Within r2SCAN meta-GGA, Sc4Ni3PtSe14 (space group R-3m) is found to have a density of 5.967 g/cm³, a mean distance to the nearest neighbour of 2.466 Å, a lattice constant a of 8.708 Å, a lattice constant c of 21.06 Å, a mean distance from Ni to its 6 nearest neighbours of 2.402 Å and a mean distance from Pt to its 6 nearest neighbours of 2.500 Å.
Au replacing Cu (Au(Cu)) in BaCuSn (space group P63/mmc) (1 in 8) was studied in PET-OMat-S (machine-learned potential), where its substitution energy equals -1.04 eV.
Within r2SCAN meta-GGA, the (11-20) facet of MgSc2Se (space group R-3m) (9.0 Å film) is found to have a surface energy of 0.99 J/m².
Within r2SCAN meta-GGA, Cd substituting for Ga in OsGa2 (space group Fddd) (1 in 24) is found to have a lattice constant a of 4.745 Å, a lattice constant b of 8.275 Å, a lattice constant c of 8.739 Å, a mean distance from the doped site to its 10 nearest neighbours of 2.739 Å and a change in volume per atom of 1.186 %.
CuI2Br (space group P21/m) was studied in DFT-LDA, where its hole mass (harmonic mean over directions) equals 1.141 m_e, its shear modulus (Hill average) equals 12.58 GPa, its Young's modulus (Hill average) equals 32.87 GPa, its Poisson's ratio (Hill average) equals 0.307, its longitudinal speed of sound in a polycrystal equals 2.778 km/s and its transverse speed of sound in a polycrystal equals 1.467 km/s.
Within HSE06 hybrid DFT, Ga replacing Nb (Ga(Nb)) in lithium niobite (LiNbO2) (1 in 8) (remark: doubtful: it includes the strain energy of another functional's geometry) is found to have a substitution energy of 5.43 eV.
Within r2SCAN meta-GGA, Li replacing Ag (Li(Ag)) in AgZn7Ga4 (space group P-3m1) (1 in 4) is found to have a density of states within about 0.4 eV of the Fermi level of 0.261 states/eV per atom.
Within HSE06 hybrid DFT, Cd2SeTe (space group I-42d) is found to have a lattice constant a of 6.352 Å, a lattice constant c of 12.69 Å, a density of 5.594 g/cm³, a mean distance to the nearest neighbour of 2.713 Å and a shortest distance between two atoms of 2.674 Å.
Within HSE06 hybrid DFT, Y2Sc3GaN6 (space group C2/m) is found to have a calculated widest gap near the Fermi level of 1.356 eV and a calculated gap between filled and empty levels of 1.356 eV.
Al replacing Ni (Al(Ni)) in tetragonal spinel nickel chromite (1 in 4) was studied in BEEF-vdW (remark: doubtful: it includes the strain energy of another functional's geometry), where its substitution energy equals -6.49 eV.
Within BEEF-vdW, InCl3 (space group C2/m) is found to have a formation energy of -1.24 eV per atom. Experimentally, InCl3 (C2/m) has a formation enthalpy of -128.4 kcal/mol (298 K).
Within DFT (PBEsol), BaScAuS3 (space group Cmcm) is found to have a lowest optical phonon at the zone centre (negative if imaginary) of -31.74 cm⁻¹.
TaPt4 (space group I4/m) was studied in r2SCAN meta-GGA, where its bulk modulus equals 276 GPa.
Pb replacing Bi (Pb(Bi)) (site 2 of 2) in CsBi2Br7 (space group P-1) (1 in 8) was studied in HSE06 hybrid DFT, where its calculated widest gap near the Fermi level equals 2.715 eV, its calculated gap between filled and empty levels equals 0.712 eV, its net spin moment of the cell equals 1 μB and its largest spin moment on one atom equals 0.186 μB.
Within PET-OMAD-S (machine-learned potential), HfTiMoPd (space group P4mm) (remark: without LO-TO splitting) is found to have a highest zone-center phonon of 267 cm⁻¹.
A neutral vacancy on the Cr sublattice (V(Cr)) (next to 2 Cr and 10 Ni) in Cr3Ni5 (space group Cmmm) (32-atom cell) was studied in DFT (PBEsol) (remark: doubtful), where its density of states within about 0.4 eV of the Fermi level equals 1.278 states/eV per atom, its spin polarisation near the Fermi level equals 26.00 %, its net spin moment of the cell equals 3.27 μB and its largest spin moment on one atom equals 1.585 μB.
Within rMS-RPBEl, the (110) surface of Zr5MoRh4 (space group P4/mmm) (7.0 Å film) is found to have a work function of 3.86 eV.
W3MoS4Te4 (space group Cm) was studied in r2SCAN+rVV10, where its volume equals 22.7 Å³ per atom.
F replacing O (F(O)) (site 4 of 6) in aluminum niobate (space group P2) (1 in 24) was studied in DFT (PBEsol), where its net spin moment of the cell equals 1 μB.
A (001)-cut slab of Co2Pt (about 11 Å thick, with Rh for the outermost Co) was studied in DFT-LDA (remark: doubtful), where its density of states within about 0.2 eV of the Fermi level equals 1.634 states/eV per atom and its spin polarisation near the Fermi level equals -25.44 %.
Pd replacing Mg (Pd(Mg)) (4-fold site) in magnesium orthosilicate (space group Cmc21) (1 in 12) was studied in DFT (PBEsol), where its calculated widest gap near the Fermi level equals 1.745 eV and its calculated gap between filled and empty levels equals 1.745 eV. Measurements on undoped Mg2SiO4 (forsterite, Pnma) find a band gap of 8.7 eV (300 K, normal-incidence specular reflectance).
A (010) film of Hf5TaC6 (about 15 Å thick ({110} on the underlying cubic axes)) was studied in HISS, where its calculated band gap equals 0.00 eV.
A neutral vacancy on the Ge sublattice (V(Ge)) (site 4 of 14) in SnGe14Si (space group R3m) (48-atom cell) was studied in r2SCAN meta-GGA (remark: doubtful: a label or description may not fit the structure that was computed), where its mean outward shift of the defect site's first shell of neighbours equals -0.585 Å and its largest shift of a host atom equals 2.068 Å.
Within optB88-vdW, a neutral vacancy on the Ga sublattice (V(Ga)) (5-fold site) in LaIrPdGa2 (space group P4/nmm) (30-atom cell, from the pure elements) (remark: doubtful: it includes the strain energy of another functional's geometry) is found to have a formation energy of 1.02 eV.
Within r2SCAN meta-GGA, Ge replacing Ti (Ge(Ti)) in L12 TiCo3 (space group Pm-3m) (1 in 8) (remark: doubtful) is found to have a lattice constant a of 3.583 Å, a mean distance from the doped site to its 12 nearest neighbours of 2.512 Å and a change in volume per atom of -0.299 %.
W3Mo5 (space group Pmm2) was studied in PET-OMAD-S (machine-learned potential), where its formation energy equals 0.00 eV per atom.
Within r2SCAN+rVV10, the (10-10) facet of Ti2ZnAl3 (space group P63/mmc) (8.9 Å film) is found to have a calculated band gap of 0.00 eV.
Within r2SCAN meta-GGA, In replacing Hf (In(Hf)) (site 2 of 2) in Ba4Hf3S10 (space group I4/mmm) (1 in 6) is found to have a lattice constant a of 4.986 Å, a lattice constant c of 35.60 Å, a mean distance from the doped site to its 6 nearest neighbours of 2.567 Å and a change in volume per atom of 0.566 %.
The (100) facet of copper niobate (space group P-1) (3.6 Å film) was studied in HSE06 hybrid DFT (remark: not the ground state), where its calculated band gap equals 3.17 eV. In the lab, bulk CuNb2O6 (phase not stated) shows a band gap of 1.9 eV.
InGa3Te2S2 (space group Pm) was studied in rev-vdW-DF2, where its volume equals 27.5 Å³ per atom.
Within r2SCAN+rVV10, CoVS3 (space group P21/m) is found to have a volume of 14.9 Å³ per atom.
Within DFT-LDA, Mo replacing Mg (Mo(Mg)) in trirutile-type MgBi2O6 (1 in 4) is found to have a calculated gap between filled and empty levels of 0.000 eV.